{"formula": "gas-phase dissociation MoO2Cl2(NMe3) → MoO2Cl(NMe3) + Cl", "xc": "ωB97M-V//ωB97X-D3(BJ)", "remark": "not checked against measurements", "bond dissociation energy at 0 K [eV]": 3.16}
{"formula": "gas-phase dissociation Et2S2 → CH3CH2SS + C2H5", "case": "parent molecule: diethyl disulfide", "xc": "B2GP-PLYP-D3(BJ)//ωB97X-D3(BJ)", "remark": "not checked against measurements", "bond dissociation energy at 0 K [eV]": 2.37}
{"formula": "the gas-phase dissociation RuF(NH2) → Ru(NH2) + F", "xc": "PBE0-D3(BJ)//ωB97X-D3(BJ)", "remark": "not checked against measurements", "bond dissociation energy at 0 K [eV]": 4.94}
{"formula": "gas-phase dissociation RhCp(CO) → RhCp + CO", "xc": "r²SCAN-D4//ωB97X-D3(BJ)", "remark": "not checked against measurements; a ground state's spin is unsure", "bond dissociation energy at 0 K [eV]": 2.33}
{"formula": "gas-phase dissociation Sn(OH)(OiPr) → Sn(OiPr) + OH", "xc": "B2GP-PLYP-D3(BJ)//ωB97X-D3(BJ)", "remark": "not checked against measurements", "bond dissociation energy at 0 K [eV]": 4.08}
{"formula": "the gas-phase dissociation CoCl(CO) → CoCl + CO", "xc": "PBE0-D3(BJ)//ωB97X-D3(BJ)", "remark": "not checked against measurements", "bond dissociation energy at 0 K [eV]": 1.95}
{"formula": "WF3 → WF2 + F (gas phase)", "xc": "B2GP-PLYP-D3(BJ)//ωB97X-D3(BJ)", "remark": "not checked against measurements; a ground state's spin is unsure", "bond dissociation energy at 0 K [eV]": 5.22}
{"formula": "In(SH) → In + SH (gas phase)", "xc": "B2GP-PLYP-D3(BJ)//ωB97X-D3(BJ)", "remark": "not checked against measurements", "bond dissociation energy at 0 K [eV]": 3.23}
{"formula": "unimolecular gas-phase decomposition of B2(OH)4 to HOBB(OH)2 + OH", "case": "parent molecule: tetrahydroxydiboron", "xc": "ωB97M-V//ωB97X-D3(BJ)", "remark": "not checked against measurements", "bond dissociation energy at 0 K [eV]": 6.33}
{"formula": "gas-phase dissociation Ir(acac)(cod) → Ir(cod) + acac", "case": "acac: acetylacetonato, cod: 1,5-cyclooctadiene", "xc": "B2GP-PLYP-D3(BJ)//ωB97X-D3(BJ)", "remark": "not checked against measurements", "bond dissociation energy at 0 K [eV]": 5.33}
{"formula": "the gas-phase dissociation SiH3(iBu) → SiH3 + iBu", "xc": "CCSD(T)//ωB97X-D3(BJ)", "remark": "not checked against measurements", "bond dissociation energy at 0 K [eV]": 3.61}
{"formula": "the gas-phase dissociation MoCp2Br2 → MoCp2Br + Br", "xc": "r²SCAN-D4//ωB97X-D3(BJ)", "remark": "not checked against measurements", "bond dissociation energy at 0 K [eV]": 2.43}
{"formula": "unimolecular gas-phase decomposition of InCl(OH) to InCl + OH", "xc": "ωB97M-V//ωB97X-D3(BJ)", "remark": "not checked against measurements", "bond dissociation energy at 0 K [eV]": 1.61}
{"formula": "CF3CH2CH3 → CH3CH2CF2 + F (gas phase)", "case": "parent molecule: 1,1,1-trifluoropropane", "xc": "ωB97M-V//ωB97X-D3(BJ)", "remark": "not checked against measurements", "bond dissociation energy at 0 K [eV]": 5.49}
{"formula": "gas-phase dissociation PMe2(NCO) → PMe(NCO) + CH3", "xc": "CCSD(T)//ωB97X-D3(BJ)", "remark": "not checked against measurements", "bond dissociation energy at 0 K [eV]": 3.04}
{"formula": "MoClBr2 → MoClBr + Br (gas phase)", "xc": "ωB97M-V//ωB97X-D3(BJ)", "remark": "not checked against measurements", "bond dissociation energy at 0 K [eV]": 3.21}
{"formula": "gas-phase dissociation Ge(OMe) → Ge + OCH3", "xc": "r²SCAN-D4//ωB97X-D3(BJ)", "remark": "not checked against measurements; an atom's spin-orbit lowering may be too small", "bond dissociation energy at 0 K [eV]": 3.60}
{"formula": "the gas-phase dissociation Mn(O2CH)2 → Mn(O2CH) + O2CH", "xc": "r²SCAN-D4//ωB97X-D3(BJ)", "remark": "not checked against measurements", "bond dissociation energy at 0 K [eV]": 4.55}
{"formula": "gas-phase dissociation IrMeF2 → IrMeF + F", "xc": "r²SCAN-D4//ωB97X-D3(BJ)", "remark": "not checked against measurements; a ground state's spin is unsure", "bond dissociation energy at 0 K [eV]": 4.79}
{"formula": "gas-phase dissociation SiMeCl2 → SiMeCl + Cl", "xc": "r²SCAN-D4//ωB97X-D3(BJ)", "remark": "not checked against measurements", "bond dissociation energy at 0 K [eV]": 3.68}
{"formula": "gas-phase dissociation Ir(acac)3 → Ir(acac)2 + acac", "case": "acac: acetylacetonato", "xc": "B2GP-PLYP-D3(BJ)//ωB97X-D3(BJ)", "remark": "not checked against measurements", "bond dissociation energy at 0 K [eV]": 3.47}
{"formula": "CH2ClI → CH2I + Cl (gas phase)", "xc": "ωB97M-V//ωB97X-D3(BJ)", "remark": "not checked against measurements", "bond dissociation energy at 0 K [eV]": 3.39}
{"formula": "dissociation of gaseous BeI into Be and I atoms", "xc": "ωB97M-V//ωB97X-D3(BJ)", "remark": "not checked against measurements", "bond dissociation energy at 0 K [eV]": 2.13}
{"formula": "gas-phase dissociation InMeCl2 → InCl2 + CH3", "xc": "CCSD(T)//ωB97X-D3(BJ)", "remark": "not checked against measurements", "bond dissociation energy at 0 K [eV]": 2.70}